Simulation summary

C22H24CuN6O10 (P-1, triclinic) by r2SCAN+rVV10 → 2p orbital population per N atom (occupied states) 3.5, band center ε_2p − E_VBM of occupied N states -6.17 eV, 1s orbital population per H atom (occupied states) 0.6, band center ε_1s − E_VBM of occupied H states -6.78 eV, 3d orbital population per Cu atom (occupied states) 9.2, band center ε_3d − E_VBM of occupied Cu states -1.99 eV
C13H10F2N2O3 (P-1) by r2SCAN+rVV10 → 2p orbital population per N atom (occupied states) 3.9, band center ε_2p − E_VBM of occupied N states -4.34 eV, 2p orbital population per F atom (occupied states) 5.3, band center ε_2p − E_VBM of occupied F states -5.35 eV
BaMg5Al2 (Immm, orthorhombic) by DFT (r2SCAN) → 5p orbital population per Ba atom (occupied states) 6.0, occupied Ba 5p band centre relative to EF -13.82 eV, 3p orbital population per Al atom (occupied states) 3.7, occupied Al 3p band centre relative to EF -1.77 eV
Sr3Ga10TiO20 (C2/m, monoclinic) by DFT (r2SCAN) → 2p orbital population per O atom (occupied states) 5.0, band center ε_2p − E_VBM of occupied O states -2.06 eV
Ba2Ag (Pnma, orthorhombic) by r2SCAN+rVV10 → 5p orbital population per Ba atom (occupied states) 6.0, occupied Ba 5p band centre relative to EF -14.57 eV, 4d orbital population per Ag atom (occupied states) 9.9, occupied Ag 4d band centre relative to EF -5.06 eV
LiY3Si2O8F2 (C2/c, monoclinic) by DFT (r2SCAN) → 2p orbital population per F atom (occupied states) 5.6, band center ε_2p − E_VBM of occupied F states -3.29 eV
MnPtAu2 (P4/mmm, tetragonal) by DFT (r2SCAN) → 3d orbital population per Mn atom (occupied states) 5.4, occupied Mn 3d band centre relative to EF -3.45 eV, 5d orbital population per Pt atom (occupied states) 9.2, occupied Pt 5d band centre relative to EF -3.11 eV, 5d orbital population per Au atom (occupied states) 9.7, occupied Au 5d band centre relative to EF -4.96 eV
La3Au2Ga4 (C2/m, monoclinic) by DFT (r2SCAN) → 5d orbital population per La atom (occupied states) 2.1, occupied La 5d band centre relative to EF -2.64 eV, 4f orbital population per La atom (occupied states) 0.2, occupied La 4f band centre relative to EF -1.88 eV, 5d orbital population per Au atom (occupied states) 9.5, occupied Au 5d band centre relative to EF -5.13 eV
Ba5Sb (C2/m, monoclinic) by DFT (r2SCAN) → 5p orbital population per Ba atom (occupied states) 6.0, occupied Ba 5p band centre relative to EF -14.80 eV, 5s orbital population per Sb atom (occupied states) 1.9, occupied Sb 5s band centre relative to EF -8.88 eV, 5p orbital population per Sb atom (occupied states) 5.0, occupied Sb 5p band centre relative to EF -2.13 eV
Zr6Cu5Al (Immm) by DFT (r2SCAN) → 4d orbital population per Zr atom (occupied states) 3.2, occupied Zr 4d band centre relative to EF -1.99 eV, 3d orbital population per Cu atom (occupied states) 9.6, occupied Cu 3d band centre relative to EF -3.34 eV, 3p orbital population per Al atom (occupied states) 2.6, occupied Al 3p band centre relative to EF -2.50 eV
Ru2InSn (Fm-3m, cubic) by DFT (r2SCAN) → 4d orbital population per Ru atom (occupied states) 7.6, occupied Ru 4d band centre relative to EF -1.91 eV, 5s orbital population per In atom (occupied states) 1.0, occupied In 5s band centre relative to EF -6.77 eV, 5p orbital population per In atom (occupied states) 2.0, occupied In 5p band centre relative to EF -4.07 eV
SrLa2ThN4 (Fmm2, orthorhombic) by DFT (r2SCAN) → 5f orbital population per Th atom (occupied states) 0.6, band center ε_5f − E_VBM of occupied Th states -1.20 eV, 2p orbital population per N atom (occupied states) 4.1, band center ε_2p − E_VBM of occupied N states -1.38 eV
Y3CSb (P4/mbm, tetragonal) by DFT (r2SCAN) → 4d orbital population per Y atom (occupied states) 2.1, 2p orbital population per C atom (occupied states) 3.4, occupied C 2p band centre relative to EF -2.58 eV, 5s orbital population per Sb atom (occupied states) 1.5, occupied Sb 5s band centre relative to EF -10.24 eV, 5p orbital population per Sb atom (occupied states) 3.8
Nb2AuGa (P4/mmm, tetragonal) by DFT (r2SCAN) → 4d orbital population per Nb atom (occupied states) 4.3, occupied Nb 4d band centre relative to EF -2.13 eV, 5d orbital population per Au atom (occupied states) 9.4, occupied Au 5d band centre relative to EF -5.39 eV, 4s orbital population per Ga atom (occupied states) 1.1, occupied Ga 4s band centre relative to EF -7.17 eV
V2W2Mo5 (P-1, triclinic) by DFT (r2SCAN) → 3d orbital population per V atom (occupied states) 3.9, occupied V 3d band centre relative to EF -1.65 eV, 5d orbital population per W atom (occupied states) 4.9, occupied W 5d band centre relative to EF -2.90 eV, 4d orbital population per Mo atom (occupied states) 5.2, occupied Mo 4d band centre relative to EF -2.73 eV
LaRhAl4Ge2 (P4/mmm, tetragonal) by DFT (r2SCAN) → 5d orbital population per La atom (occupied states) 2.2, occupied La 5d band centre relative to EF -3.12 eV, 4f orbital population per La atom (occupied states) 0.2, occupied La 4f band centre relative to EF -1.48 eV, 4d orbital population per Rh atom (occupied states) 8.5, occupied Rh 4d band centre relative to EF -3.50 eV
RbKSeS (P3m1, trigonal) by r2SCAN+rVV10 → 3p orbital population per S atom (occupied states) 4.9, band center ε_3p − E_VBM of occupied S states -1.95 eV
FeSO3 (Pnma) by r2SCAN+U → 3d orbital population per Fe atom (occupied states) 6.2, band center ε_3d − E_VBM of occupied Fe states -3.36 eV, 3p orbital population per S atom (occupied states) 2.1, band center ε_3p − E_VBM of occupied S states -6.03 eV, 2p orbital population per O atom (occupied states) 5.0, band center ε_2p − E_VBM of occupied O states -4.61 eV
TiMnRhIr (F-43m, cubic) by DFT (r2SCAN) → 5d orbital population per Ir atom (occupied states) 8.1, occupied Ir 5d band centre relative to EF -3.55 eV
La3Ni3Si7 (Amm2, orthorhombic) by DFT (r2SCAN) → 5d orbital population per La atom (occupied states) 2.4, occupied La 5d band centre relative to EF -3.07 eV, 4f orbital population per La atom (occupied states) 0.2, occupied La 4f band centre relative to EF -2.02 eV, 3d orbital population per Ni atom (occupied states) 8.9, occupied Ni 3d band centre relative to EF -2.53 eV
LaPd2GaGe (P4/nmm, tetragonal) by DFT (r2SCAN) → 4s orbital population per Ga atom (occupied states) 1.1, occupied Ga 4s band centre relative to EF -6.39 eV, 4p orbital population per Ga atom (occupied states) 2.1, occupied Ga 4p band centre relative to EF -2.68 eV, 4s orbital population per Ge atom (occupied states) 1.4, occupied Ge 4s band centre relative to EF -8.89 eV
YScRhPd (F-43m, cubic) by DFT (r2SCAN) → 4d orbital population per Y atom (occupied states) 2.1, occupied Y 4d band centre relative to EF -2.75 eV, 3d orbital population per Sc atom (occupied states) 1.7, occupied Sc 3d band centre relative to EF -2.37 eV, 4d orbital population per Rh atom (occupied states) 8.4, occupied Rh 4d band centre relative to EF -2.57 eV
Ag7Te2S2 (C2/m, monoclinic) by DFT (r2SCAN) → 4d orbital population per Ag atom (occupied states) 9.8, occupied Ag 4d band centre relative to EF -4.08 eV, 5s orbital population per Te atom (occupied states) 1.9, occupied Te 5s band centre relative to EF -11.43 eV, 5p orbital population per Te atom (occupied states) 4.7, occupied Te 5p band centre relative to EF -2.82 eV
Tm5Si2Sb2 (Cmce) by DFT (r2SCAN) → 5d orbital population per Tm atom (occupied states) 2.1, occupied Tm 5d band centre relative to EF -2.73 eV, 3p orbital population per Si atom (occupied states) 3.1, occupied Si 3p band centre relative to EF -2.63 eV, 5s orbital population per Sb atom (occupied states) 1.5, occupied Sb 5s band centre relative to EF -9.94 eV
C15H14N2 (Fdd2, orthorhombic) by r2SCAN+rVV10 → 2p orbital population per C atom (occupied states) 2.8, band center ε_2p − E_VBM of occupied C states -5.62 eV, 1s orbital population per H atom (occupied states) 0.7, band center ε_1s − E_VBM of occupied H states -6.34 eV, 2p orbital population per N atom (occupied states) 3.3, band center ε_2p − E_VBM of occupied N states -4.65 eV
YNi2B2 (C2/c) by DFT (r2SCAN) → 4d orbital population per Y atom (occupied states) 2.0, occupied Y 4d band centre relative to EF -3.09 eV, 3d orbital population per Ni atom (occupied states) 8.7, occupied Ni 3d band centre relative to EF -2.71 eV, 2p orbital population per B atom (occupied states) 2.7, occupied B 2p band centre relative to EF -4.11 eV
Ca4SnBiH (Cmcm, orthorhombic) by r2SCAN+rVV10 → 5s orbital population per Sn atom (occupied states) 1.7, band center ε_5s − E_VBM of occupied Sn states -6.54 eV, 5p orbital population per Sn atom (occupied states) 4.5, band center ε_5p − E_VBM of occupied Sn states -0.93 eV, 6s orbital population per Bi atom (occupied states) 1.8, band center ε_6s − E_VBM of occupied Bi states -10.48 eV
NaLiNH (Pnma, orthorhombic) by DFT (r2SCAN) → 2p orbital population per N atom (occupied states) 4.7, band center ε_2p − E_VBM of occupied N states -1.62 eV, 1s orbital population per H atom (occupied states) 0.3, band center ε_1s − E_VBM of occupied H states -4.40 eV
K2TcBr5Cl (I4mm, tetragonal) by r2SCAN+rVV10 → 3p orbital population per K atom (occupied states) 6.0, band center ε_3p − E_VBM of occupied K states -12.41 eV, 4d orbital population per Tc atom (occupied states) 5.3, band center ε_4d − E_VBM of occupied Tc states -2.71 eV, 4p orbital population per Br atom (occupied states) 5.4, band center ε_4p − E_VBM of occupied Br states -1.72 eV
VOBr2 (Immm, orthorhombic) by r2SCAN+U+rVV10 → 3d orbital population per V atom (occupied states) 3.2, band center ε_3d − E_VBM of occupied V states -2.62 eV, 2p orbital population per O atom (occupied states) 4.8, band center ε_2p − E_VBM of occupied O states -3.55 eV, 4p orbital population per Br atom (occupied states) 5.3, band center ε_4p − E_VBM of occupied Br states -2.13 eV
SrPd4Ga2Al (R-3m) by DFT (r2SCAN) → 4d orbital population per Pd atom (occupied states) 9.4, occupied Pd 4d band centre relative to EF -3.55 eV, 4s orbital population per Ga atom (occupied states) 1.2, occupied Ga 4s band centre relative to EF -6.82 eV, 4p orbital population per Ga atom (occupied states) 2.3, occupied Ga 4p band centre relative to EF -3.13 eV
Ba3Rh2Zn4 (C2/m, monoclinic) by DFT (r2SCAN) → 5p orbital population per Ba atom (occupied states) 6.0, occupied Ba 5p band centre relative to EF -13.80 eV, 4d orbital population per Rh atom (occupied states) 9.0, occupied Rh 4d band centre relative to EF -1.78 eV, 3d orbital population per Zn atom (occupied states) 10, occupied Zn 3d band centre relative to EF -7.42 eV